Calculated properties

Formula & Space group & System & Functional & Remark & Result \\
\hline
orthorhombic Al$_{4}$PbBaSe$_{4}$Te$_{4}$ & #21 & keeping the BaCaAl$_{4}$Se$_{4}$Te$_{4}$ lattice & HSE06 & - & calculated minimum vertical band gap 2.800 eV \\
triclinic C$_{6}$H$_{18}$N$_{8}$O$_{6}$S$_{2}$ & #2 & -3.6% (001) biaxial strain & HSE06+D3 & - & calculated minimum vertical band gap 4.256 eV; strain-induced change in total energy 3.588 meV per atom; mean in-plane stress σ$_{∥}$ (positive = tensile) -1.498 GPa \\
triclinic C$_{8}$H$_{6}$I$_{4}$ & #2 & under 6 GPa pressure & DD-r²SCANH & - & calculated minimum vertical band gap 3.500 eV \\
triclinic C$_{18}$H$_{10}$Cl$_{2}$O$_{2}$Se$_{2}$ & #2 & under 1 GPa pressure & HSE06+D3 & - & calculated minimum vertical band gap 1.827 eV \\
Sr3SnSe & Pm-3m & - & HSE12s & - & calculated minimum vertical band gap 0.313 eV \\
alpha-carbon monoxide & - & -3.6% uniaxial deformation along [001], cell otherwise fixed & DD-RSH-CAM & doubtful: the cells may differ in a second way, such as a distortion that only some of them made, so their differences needn't come from the stated change & calculated minimum vertical band gap 12.62 eV \\
Mg3Cd2ZnTe6 & P-4m2 & - & PBEsol+D3 & - & calculated minimum vertical band gap 1.514 eV \\
monoclinic C$_{3}$H$_{3}$BrN$_{2}$O$_{3}$ & #11 & +1% (100) biaxial strain & HSEsol & - & calculated minimum vertical band gap 4.297 eV \\
C6H2B2Cl2Se4 & P-1 & -3% biaxial strain in the (001) plane & rVV10 & - & calculated minimum vertical band gap 2.585 eV \\
monoclinic O$_{2}$IF & #9 & - & TASK & - & calculated minimum vertical band gap 4.155 eV \\
orthorhombic B$_{4}$BiAsSb$_{2}$ & #38 & -1.6% (001) biaxial strain & GW (G0W0 from HSE06) & - & calculated minimum vertical band gap 1.192 eV; median photon energy hν for optical transitions 5.521 eV \\
Sr2SH2 & P-3m1 & +6.75% shear strain between [1-100] and [0001] & sX-LDA & - & calculated minimum vertical band gap 3.414 eV; median photon energy hν for optical transitions 7.196 eV \\
Rb2K2AuBr2Cl & P2/m & +3.6% biaxial strain in the (001) plane & r2SCAN & - & calculated minimum vertical band gap 3.619 eV \\
tetragonal SnCs$_{2}$H$_{5}$F & #107 & - & SCAN & - & calculated minimum vertical band gap 2.827 eV \\
trigonal ZnSnSSe & #156 & +3% (0001) biaxial strain & HSE06 & - & calculated minimum vertical band gap 1.210 eV; harmonic mean of the directional hole effective masses 0.406 m0 \\
B7N5P2 & I-4m2 & - & r2SCAN & - & calculated minimum vertical band gap 1.369 eV \\